Crystal; Case; Theory; Remark; Quadrupole coupling constant CQ(²⁷Al) [MHz]; Integrated spin magnetization in the atom's Voronoi volume [electrons]
theta-aluminum oxide; pair made of a Hf-on-Al substitution and a Hf-on-Al substitution, charge +1, spin 1/2, on the Al site with 6 O at a mean 1.93 Å and the Al site with 6 O at a mean 1.93 Å, about Cs symmetry, nucleus: Al with 4 O at 1.74 to 1.75 Å, 3.31 Å from the atom with the most spin; r2SCAN on HSE06 geometries; -; 3.36; 0.004
2H-aluminum nitride; Mo-on-Al substitution, charge 0, spin 1/2, about Cs symmetry, nucleus: Al with 4 N at 1.87 to 1.91 Å, 2.84 Å from the atom with the most spin, mean of 2 alike; PBEsol on HSE06 geometries; the ground state is unsure; -3.55; 0.012